Simulation summary

At the hybrid DFT (HSE06) level, As on N's site next to interstitial N in wurtzite GaN in P63mc (net spin 0 μB at charge +1 and 1 μB at charge 0, in a metastable form at charge +1) (remark: the pair isn't bound at some charges; such values missed their lab check) shows an E$_{rel}$ (q = +1, from the q = 0 geometry) of 0.46 eV, a mean number of phonons emitted (Huang–Rhys factor) on relaxing in charge state +1 from the charge 0 geometry of 8.9, a 1D effective phonon energy ħΩ, charge +1, +1/0 CCD of 43 meV, an E$_{rel}$ (q = 0, from the q = +1 geometry) of 0.49 eV, a mean number of phonons emitted (Huang–Rhys factor) on relaxing in charge state 0 from the charge +1 geometry of 9.2 and a 1D effective phonon energy ħΩ, charge 0, +1/0 CCD of 45 meV. At the LC-ωPBE-D3(BJ)/SMD//B3LYP-D4 level, aqueous H$_2$O$_2$ + HF oxidation of the Si–H bond of SiF$_3$-H (1 mol dm⁻³ preassociated etchant, 3 further water molecules treated explicitly, oxidation in more than one elementary step) (remark: this method missed its lab check) shows an effective activation Gibbs energy at 25 °C (maximum rise above the lowest preceding minimum, reactants included) of 96.5 kJ mol⁻¹ and a log10(k$_{Eyring}$/s⁻¹) per bond at 25 °C with 1 mol/L pre-associated etchant of -4.1. According to optB86b-vdW, an antiparallel bilayer of GaSe-type AlSe in AbbA CbbC stacking (stacking notation starts at the bottom, capitals mark anions) (remark: not checked against measurements) has a wavenumber of the rigid-layer shear mode of 15.0 cm-1 and an out-of-plane rigid-layer mode frequency of 29.0 cm-1. At the DD-PBE0 on HSE06 geometries level, Ga on Si's site next to interstitial K in alpha-quartz SiO2 in P3221 (charge +1, spin 1/2, about C1 symmetry, nucleus: Ga with 4 O at 1.75 to 1.93 Å, part of the defect, 1.93 Å from the atom with the most spin) (remark: HSE06, which gave the structure, may spread the hole too far; the isotropic part lacks core polarization) shows a ⁶⁹Ga isotropic hyperfine coupling of -77.4 MHz and an anisotropic part (A∥ − a$_{iso}$)/2 of the ⁶⁹Ga hyperfine interaction of -1.70 MHz. At the DFT-PBEsol level, the band of the symmetric Mo-F stretch of F bonded to three Mo (one mode per cell) at the reacting site before the step WF5* → WF4* + F* (earlier: WF6 dissociates at its bond to F) on bare Mo(110) (1.1 nm² cell) (remark: not checked against measurements) shows an integrated IR absorption intensity per cell, polarised along the surface normal of 1.8 km/mol. According to TASK, vacant O site near the boundary between non-crystalline ZrO$_2$ and non-crystalline SiO$_2$ (z = 0.3 Å into a-SiO$_2$ (z = 0 at interface 2), bonding neighbors: 1 Si, 2 Zr) (remark: one site in one model; shallow levels aren't counted; includes a wider rearrangement of the stack) has a most stable defect charge state with the Fermi energy at the amorphous ZrO$_2$ valence-band edge of 2 e and a stable charge state at the CBM of amorphous ZrO$_2$ of 0.00 e. At the DD-PBE0 on HSE06 geometries level, Al on La's site next to F on O's site in hexagonal La2O3 in P-3m1 (charge 0, spin 1/2, on the O site with 6 La at a mean 2.73 Å, about C1 symmetry, nucleus: La with 7 O at 2.33 to 2.74 Å, 3.86 Å from the atom with the most spin) (remark: the cell is far too small for this state; the isotropic part lacks core polarization) shows a ¹³⁹La isotropic hyperfine coupling constant of 22.3 MHz and an anisotropic ¹³⁹La hyperfine coupling constant b (A∥ = a + 2b) of -0.35 MHz. According to transition-state theory on RPBE//r2SCAN+rVV10, the reaction InMe3 → InMe2* + Me* (dissociative adsorption) on (2×1) oxygen-covered W(110) surface at half-monolayer coverage in threefold sites (periodic surface cell, 1.13 nm²) (remark: r2SCAN+rVV10 missed its lab check on barriers; a barrierless path may exist) has a base-10 logarithm of the per-site rate (s⁻¹, per free site) of barrier crossing from the gas at 1 Torr and 400 °C of -4.5.